Calculated properties

| compound | space group | system | functional | remark | result |
|---|---|---|---|---|---|
| beta-Ga2O3 | No. 12 | Zr-Ca pair (ZrGa–CaGa), lowest-energy configuration for each charge state | r2SCAN | not checked against measurements | relaxation volume ΔV_rel of the 0 charge state 21.0 Å³; rate of change of formation energy with (001) in-plane biaxial tensile strain at charge 0 -345 meV/%; dE_f/dε (uniaxial stress ∥ [100], tensile ε > 0, q = 0) -74 meV/% |
| Si-I | - | Mn-Au pair (Mn(i)–Au(Si)), lowest-energy configuration for each charge state | r2SCAN | - | relaxation volume ΔV_rel of the 0 charge state 10.0 Å³; biaxial strain coefficient of the defect formation energy ((001) plane, tensile positive), lowest value over all orientations, charge state 0 -88 meV/%; maximum dE_f/dε over defect orientations for biaxial tensile strain in the (001) plane, charge state 0 -54 meV/%; rate of change of the formation energy with uniaxial-stress tensile strain along [110], q = 0, lowest value over orientations -55 meV/%; strain derivative of the defect formation energy for uniaxial stress along [110] (tensile strain positive), charge state 0, maximum over defect orientations 5 meV/% |
| cubic Y2O3 | No. 206 | Ge-F pair (GeY–FO), lowest-energy configuration for each charge state | r2SCAN | not checked against measurements | relaxation volume ΔV_rel of the 0 charge state 4.8 Å³; biaxial strain coefficient of the defect formation energy ((001) plane, tensile positive), lowest value over all orientations, charge state 0 -53 meV/%; maximum dE_f/dε over defect orientations for biaxial tensile strain in the (001) plane, charge state 0 -28 meV/%; rate of change of the formation energy with uniaxial-stress tensile strain along [110], q = 0, lowest value over orientations -39 meV/%; strain derivative of the defect formation energy for uniaxial stress along [110] (tensile strain positive), charge state 0, maximum over defect orientations -1 meV/% |
| rutile GeO2 | No. 136 | Fe interstitial defect (Fe(i)), lowest-energy structure on the migration pathway | HSE06 | not checked against measurements | defect relaxation volume in charge state +2 at E_F = E_VBM 13.8 Å³; relaxation volume for q = +2, E_F at the CBM 30.8 Å³ |
| beta-Si3N4 | - | P-Hf pair (PSi–HfSi), lowest-energy configuration for each charge state | r2SCAN | not checked against measurements | defect relaxation volume in charge state +1 at E_F = E_VBM 8.9 Å³; relaxation volume for q = +1, E_F at the CBM 11.2 Å³; ∂E^f/∂ε_biax, (001) plane, tensile ε > 0, q = +1, E_F = VBM -198 meV/%; dE_f/dε for uniaxial stress ∥ [100] (ε > 0 in tension, q = +1, E_F = E_VBM, min. over orientations) -147 meV/%; max ∂E_form/∂ε for [100] uniaxial stress, tension positive, maximum taken over orientations, charge state q = +1, ε_F = VBM -11 meV/% |
| hexagonal GaN | - | Mn-Cd pair (MnGa–CdGa), lowest-energy configuration for each charge state | r2SCAN | not checked against measurements | defect relaxation volume in charge state -1 at E_F = E_VBM 9.5 Å³; relaxation volume for q = -1, E_F at the CBM 3.8 Å³; ∂E^f/∂ε_biax, (001) plane, tensile ε > 0, q = -1, E_F = VBM -176 meV/%; dE_f/dε for uniaxial stress ∥ [100] (ε > 0 in tension, q = -1, E_F = E_VBM, min. over orientations) -77 meV/%; max ∂E_form/∂ε for [100] uniaxial stress, tension positive, maximum taken over orientations, charge state q = -1, ε_F = VBM -51 meV/% |
| zinc-blende GaAs | F-43m | interstitial Zn, in the lowest form on its migration path | HSE06 | a rival form or path lies close; the same calculation in r2SCAN missed its lab check | relaxation volume ΔV_rel of the 0 charge state 18.5 Å³ |
| monoclinic HfO2 | No. 14 | Sc-N pair (ScHf–NO), lowest-energy configuration for each charge state | r2SCAN | the spin is unsure; not checked against measurements | defect relaxation volume in charge state +2 at E_F = E_VBM 1.5 Å³; relaxation volume for q = +2, E_F at the CBM 3.2 Å³; ∂E^f/∂ε_biax, (001) plane, tensile ε > 0, q = +2, E_F = VBM -31 meV/%; formation energy change per unit tensile strain under [100] uniaxial stress, q = +2, E_F at the valence band maximum -23 meV/% |